DFT results

r2SCAN+rVV10 gives calcium-doped ZrO₂, antipolar orthorhombic phase (Pbca), 6.25% of cation sites doped, 3.12% of oxygen sites vacant as compensation (clamped to the polar phase's (001) plane at -2% biaxial strain, in its own lowest orientation, one quasi-random Zr30Ca2O62 cell) (remark: not checked against measurements) a smallest pseudocubic lattice constant of 4.989 Å, a median of the three pseudocubic lattice parameters of 5.116 Å and a longest pseudocubic lattice parameter of 5.296 Å.

r2SCAN ΔSCF gives a Ga atom (with a share of the trapped electrons; neighbours O at 1.85, 1.97 and 2.00 Å; nearest metal Zn at 2.40 Å; 1.68 Å from the defect) at an O vacancy (charge 0; the missing O was bonded to 2 Ga and 1 Zn; nearest metals Zn at 1.4 Å, Ga at 1.7 Å, Ga at 3.0 Å, Ga at 3.1 Å and Ga at 3.4 Å) in amorphous gallium-zinc oxide (1:1 Ga:Zn) (remark: not checked against measurements; a learned potential made the glass) a ΔBE(Ga 2p) relative to the Ga mean in the defect-free film of -0.74 eV.